DFT results

r²SCAN+rVV10 predicts that the ligand transfer F* + GeCl4 → Cl* + GeFCl3, which hands Cl to a top La atom (originally bonded to 9 F) on LaF3(0001) (1.33 nm² cell) (remark: not checked against measurements; other bonds change too) has an initial-state adsorption energy E_ads (negative values indicate binding) of -0.70 eV, a ΔE_r from isolated reactants to desorbed products of -0.08 eV, a ΔE from separated reactants to adsorbed products, prior to desorption of -1.04 eV and a desorption energy of the volatile product of 0.96 eV. PBEsol predicts that randomly placed Ta atoms on Ti sites in titanium disilicide (space group Fddd) (11.9 defects per 100 lattice sites, i.e. 36% of the Ti sublattice) has a density of states at the Fermi level of 0.19 states/(eV atom).